First-principles data

formula; space group; case; method; result
GeSi5; C222; +3% biaxial strain in the (001) plane, other dimensions held; HSE06; computed band gap 0.91 eV
Ge2 Hf3; P4/mbm, No. 127; (001) in-plane biaxial strain of -2.4%; PET-OMAD-S (machine-learned potential); "energy relative to the unstrained cell 15.47 meV/atom; mean in-plane stress, positive in tension -5.501 GPa"
SO2; Aea2; -; rev-vdW-DF2; formation energy -1.18 eV per atom
Ga2 S1 Se3 Zn1; P1, No. 1; -; r2SCAN; hole mass (harmonic mean over directions) 0.385 m_e